DFT results

bare Ru(0001) surface, reaction Hf(MeCp)2Me(OMe) → Hf(MeCp)2(OMe)* + Me* (Hf(MeCp)2Me(OMe) = methoxo(methyl)bis(methylcyclopentadienyl)hafnium) at a full inhibitor layer of butanethiol (bound by BuSH → C4H9S* + ½ H2; 5.7 per nm²), less one molecule per cell,, 1.57 nm² supercell
functional: rev-vdW-DF2//r2SCAN+rVV10
remark: not checked against measurements; from a constrained structure, not a true saddle
TS energy relative to separated reactants: 2.07 eV
activation barrier relative to the adsorbed state: 2.75 eV
increase in TS energy caused by the inhibitor, relative to the uninhibited surface, each at its best site: 3.27 eV

InGaZnO4 in P2/m, Al on Ga's site next to interstitial O, Ga and Zn ordered in rows, charge +1, spin 1/2, about Cs symmetry, nucleus: O with 1 Zn at 2.00 Å and 3 In at 2.15 to 2.18 Å, 3.77 Å from the atom with the most spin, mean of 2 alike
functional: DD-PBE0 on HSE06 geometries
isotropic ¹⁷O hyperfine constant A_iso: -5.28 MHz
¹⁷O anisotropic HFCC A_aniso (A∥ = A_iso + 2A_aniso): -4.81 MHz
nuclear quadrupole coupling constant of ¹⁷O: 0.81 MHz
integrated spin magnetization in the atom's Voronoi volume: 0.027 electrons

α-quartz SiO2(0001) with 9.7 geminal silanols per nm², etch step (*O)SiCl3 + HF(g) → *OH + SiCl3F(g) (HF breaking the last Si-O back bond; once the site has reacted with 1 HCl), 1.44 nm² cell
functional: transition-state theory on rev-vdW-DF2//r2SCAN+rVV10
remark: r2SCAN+rVV10 missed its lab check on barriers; a higher saddle may lie on the way
log10 of the rate of passage through the TS in s⁻¹ per free site from the gas-phase reactant at 1 Torr and 25 °C: -11.2
log10 of the rate of passage through the TS in s⁻¹ per free site from the gas-phase reactant at 1 Torr and 250 °C: -5.5
log10 of the rate of passage through the TS in s⁻¹ per free site from the gas-phase reactant at 1 Torr and 600 °C: -2.4
log10 of the elementary-step rate constant in s⁻¹ from the adsorbed state at T = 25 °C: -8.0
log10 of the elementary-step rate constant in s⁻¹ from the adsorbed state at T = 250 °C: 0.4
log10 of the elementary-step rate constant in s⁻¹ from the adsorbed state at T = 600 °C: 4.8

Si(100)-(2×1):F with F–Si–Si–F dimers, Mo atom (bonded to 2 O and 2 Cl) of intact adsorbed MoO2Cl2, surface coverage 0.85 nm⁻²
functional: PBEsol ΔSCF on r2SCAN+rVV10 geometries
remark: not checked against measurements; a bond of the surface opens; less sure, as electrons probably drifted into a level that the hole pulls down; less sure for a transition metal in a compound
ΔBE(Mo 3d5/2) vs. Mo bonded to 2 O and 2 Cl in MoO2Cl2(g): -2.32 eV

CHF3 on clean monoclinic HfO2(-111), coverage 0.76 × 10¹⁴ cm⁻², molecular state
functional: r2SCAN+rVV10
minimum F-Hf distance between adsorbate F and surface Hf: 2.49 Å
largest change in C-F bond length on adsorption: 0.040 Å
largest change in C-H bond length on adsorption: 0.005 Å